DFT results

With r2SCAN meta-GGA, we obtain for LuCu6N8 (Fm-3m) a C44 of 39.04 GPa, a largest on-site spin moment of 0.359 Bohr magnetons, a Poisson's ratio νH in the Hill approximation of 0.391, a polycrystalline longitudinal sound velocity of 5.838 km/s, a polycrystalline shear wave velocity of 2.469 km/s and a ΘD (elastic) of 357.2 K.

With MACE-MPA-0+D3(BJ) (machine-learned potential), we obtain for Zn2LaBiO6 (R-3) a C44 of 41.60 GPa, a Poisson's ratio νH in the Hill approximation of 0.353, a polycrystalline longitudinal sound velocity of 5.269 km/s, a polycrystalline shear wave velocity of 2.513 km/s and a ΘD (elastic) of 345.1 K.

Calculations on FeCo2Al3 (I4/mmm) with r2SCAN meta-GGA yield a C44 of 161.4 GPa, a Poisson's ratio νH in the Hill approximation of 0.210, a polycrystalline longitudinal sound velocity of 7.903 km/s, a polycrystalline shear wave velocity of 4.788 km/s and a ΘD (elastic) of 701.8 K.

Calculations on CoPtNi2Al4 (I4mm) with PET-OMat-S (machine-learned potential) yield a C44 of 108.4 GPa, a Poisson's ratio νH in the Hill approximation of 0.356, a polycrystalline longitudinal sound velocity of 5.443 km/s, a polycrystalline shear wave velocity of 2.571 km/s and a ΘD (elastic) of 369.3 K.